{"compound": "trigonal Sc₃InAl₂N₆", "space_group": "P3m1", "system": "under 4 GPa", "method": "PET-OMAD-S (machine-learned potential)", "lowest Γ-point phonon frequency excluding acoustic modes (imaginary reported as negative) [cm-1]": 92.84}
{"compound": "cubic aluminum nitride", "space_group": "Fm-3m", "system": "uniaxial [111] strain of +1%", "method": "MEAM (force field)", "lowest Γ-point phonon frequency excluding acoustic modes (imaginary reported as negative) [cm-1]": 427.0}
{"compound": "monoclinic Al₆P₂As₃Sb", "space_group": "Cm", "system": "uniaxial [001] strain of -0.8%", "method": "PET-MAD-S 1.6 (machine-learned potential)", "lowest Γ-point phonon frequency excluding acoustic modes (imaginary reported as negative) [cm-1]": 77.09}
{"compound": "trigonal Hg₂SSe", "space_group": "P3m1", "method": "DFT (LDA)", "lowest Γ-point phonon frequency excluding acoustic modes (imaginary reported as negative) [cm-1]": 18.90}
{"compound": "vacancy-ordered double perovskite cesium hexachlorotitanate", "system": "under 6 GPa", "method": "PW91", "lowest Γ-point phonon frequency excluding acoustic modes (imaginary reported as negative) [cm-1]": -115.2}
{"compound": "trigonal tellurium", "system": "biaxial ε∥ = +1.5%, (11-20) plane", "method": "PET-MAD-S 1.6+D3(BJ) (machine-learned potential)", "lowest Γ-point phonon frequency excluding acoustic modes (imaginary reported as negative) [cm-1]": 82.91}
{"compound": "trigonal BaCaSi₄", "space_group": "P-3m1", "system": "same cell size and shape as BaSrSi₄", "method": "PET-OMat-S (machine-learned potential)", "lowest Γ-point phonon frequency excluding acoustic modes (imaginary reported as negative) [cm-1]": 87.51}
{"compound": "orthorhombic Ta₂W₃Re", "space_group": "Cmm2", "method": "MACE-MPA-0 (machine-learned potential)", "lowest Γ-point phonon frequency excluding acoustic modes (imaginary reported as negative) [cm-1]": 56.40}
{"compound": "fluorite-type LuH2", "space_group": "Fm-3m", "system": "-1% biaxial strain in the (111) plane", "method": "DFT-r2SCAN", "lowest Γ-point phonon frequency excluding acoustic modes (imaginary reported as negative) [cm-1]": 1002}
{"compound": "rhombohedral NbCr₄C₅", "space_group": "R-3m", "method": "PET-OMat-S (machine-learned potential)", "lowest Γ-point phonon frequency excluding acoustic modes (imaginary reported as negative) [cm-1]": 52.28}
{"compound": "monoclinic Sc₃Y₂N₅", "space_group": "C2/m", "method": "MACE-MPA-0 (machine-learned potential)", "lowest Γ-point phonon frequency excluding acoustic modes (imaginary reported as negative) [cm-1]": 149.9}
{"compound": "monoclinic Sc₂GaAlO₆", "space_group": "Cm", "method": "SevenNet-l3i5 (machine-learned potential)", "lowest Γ-point phonon frequency excluding acoustic modes (imaginary reported as negative) [cm-1]": 100.0}